Computed values

monoclinic IGZO in P2/m, nitrogen-for-oxygen substitution, cation-ordered structure, O site coordinated by 2 Ga + 2 Zn, average distance 1.99 Å, total magnetic moment 2 μB for q = +1 and 1 μB for q = 0, metastable configuration for q = 0 by DD-r2SCAN (remark: one charge is never the lowest (negative U); such values missed their lab check) => 0 K emission peak width (FWHM) for capture of a CBM electron by the +1 charge state 0.49 eV
Nb/h-BN (one Nb atom, pristine unsupported monolayer) by RPBE on r2SCAN+rVV10 geometries (remark: the same calculation in r2SCAN+rVV10 missed its lab check) => E_sheet + E_free atom − E_sheet+atom at the most stable site 0.47 eV, energy at the penetration transition state, referenced to the free atom 3.81 eV
anatase TiO2 with 1 Mg for Ti and 1 W for Ti in 8 formula units, lowest arrangement found, stress-free, space group P-42m by HSE06 on r2SCAN+rVV10 geometries (remark: not checked against measurements) => calculated bandgap energy 3.71 eV
clean Si(001)-(2×1) surface, reaction PH3(g) → PH2* + H* (dissociative adsorption; PH2 goes to the Si atom and H to the P atom) at the two atoms of one dimer (bare Si and bare P), 2.36 nm² slab cell by r2SCAN+rVV10 => zero-point vibrational energy (ZPVE) correction to the TS energy, relative to the separated reactants 0.00 eV, zero-point vibrational energy (ZPVE) correction to the reaction energy of the product relative to the separated reactants 0.07 eV
single Cr atom on S-deficient freestanding monolayer 1H-MoS2, two neighbouring S atoms removed from the top surface, adatom binding site reached from the lower side by r2SCAN+rVV10 (remark: this method missed its lab check) => z (mid-plane of the sheet = 0) -2.94 Å
interstitial Zn in amorphous Ta2O5, in charge state +2, mean value across supercells by r²SCAN (remark: a learned potential made the glass) => Bader charge of Zn at the migration saddle point 1.36 e, net spin moment at the migration saddle point 0 Bohr magnetons, nearest-neighbor distance of Zn at the transition state of migration 1.94 Å, deformation energy of the glass at the diffusion transition state 2.18 eV
α-quartz SiO2 in P3221, interstitial H next to interstitial O, charge 0, spin 1/2, about C1 symmetry by r2SCAN on HSE06 geometries => N↑ − N↓ summed over all H atoms 0.01 electrons, N↑ − N↓ summed over all O atoms 1.00 electrons, N↑ − N↓ summed over all Si atoms -0.01 electrons
restructured amorphous Si3N4 with fluorine and NH, recoil ejection of N from the surface, N atom 1.35 Å below the topmost atom, with 3 N-Si bonds to the surface, 11.16 eV recoil along the outward surface normal, 1.16 nm² cell, 0 K, single trajectory by r2SCAN molecular dynamics (remark: a learned potential made the glass) => maximum restoring force on the N atom 8.49 eV/Å, displacement of N along the outward surface normal at the maximum restoring force 0.98 Å, polar emission angle as the N comes clear of the surface 17 deg, lateral kinetic energy of the N atom as it clears the surface 0.04 eV, lattice kinetic energy as the departing N atom clears the slab 1.37 eV, maximum atomic displacement in the slab as the N atom clears the surface 0.69 Å